r2SCAN+rVV10 gives paired Sc_Al and V_N at the 180° DW on (10$\bar{1}$0) in wz-AlN (the zigzag inversion boundary IDB*, charge +1, defect at (0.333, 0.667, 0) and (-0.333, 0.333, 0) of the non-polar parent's cell, one defect per 93 Å² of wall) (remark: not checked against measurements; uncorrected for its images' field, which can attract the wall) an energy of attraction between the defect and the domain wall (negative if they repel) of 0.313 eV and a defect energy offset between the two domains, magnitude of 0.000 eV.
HSE gives V_O near the m-HfO$_{2}$(001)/a-SiO$_{2}$ interface (5.9 Å into the monoclinic HfO2 from interface 1, total charge +1, reaction: H in the O vacancy → the vacancy + H on a nearby anion) (remark: one path at one site in one model; not checked against measurements) an activation energy of the forward reaction of 2.88 eV, a reverse activation energy of 0.04 eV and an E$_{FS}$ − E$_{IS}$ of 2.84 eV.
HSE06//r2SCAN+rVV10 gives the removal of one surface atom as HfCl4(g) on amorphous HfO$_{2}$ with an initial OH coverage of 6.7 nm⁻², after substitution of 6.7 OH/nm² by Cl (1.20 nm² cell) (remark: not checked against measurements; a rebuilt layer, which a real surface needn't reach; an upper bound; one patch of a glass that a learned potential made) an E$_{removal}$ (easiest site found, any ligands from the surface) of 3.61 eV.
HSE06 ΔSCF on r2SCAN geometries predicts that an O atom (neighbours Ga at 1.83 Å (which has 4 O), In at 2.03 Å (5 O), In at 2.15 Å (6 O)) in amorphous phase of In-Ga-Zn-O with 5:1:3 cation stoichiometry (defect-free, quenched sample 3) (remark: not checked against measurements; a learned potential made the glass) has a ΔBE(O 1s) relative to the O mean in the defect-free film of -0.17 eV.